Calculated properties

At the PBE0-D3(BJ) level, the gas-phase reaction HfH4 → HfH3 + H shows a Hf-H bond distance to the departing ligand in the reactant complex of 1.832 Å, a Σ(Wiberg-Mayer bond orders) to the leaving ligand of 0.89, a k_rel (relaxed force constant) of the bond undergoing dissociation of 176 N/m, an atoms-in-molecules (AIM) charge on the leaving ligand in the reactant of -0.57 e and an electronic bond dissociation energy without fragment relaxation of 341 kJ/mol.
According to PBE0-D3(BJ), the gas-phase reaction HfH → Hf + H (remark: spin-orbit coupling is treated only roughly) has a Hf-H bond distance to the departing ligand in the reactant complex of 1.816 Å, a Σ(Wiberg-Mayer bond orders) to the leaving ligand of 0.90, a k_rel (relaxed force constant) of the bond undergoing dissociation of 167 N/m, an atoms-in-molecules (AIM) charge on the leaving ligand in the reactant of -0.56 e and an electronic bond dissociation energy without fragment relaxation of 262 kJ/mol.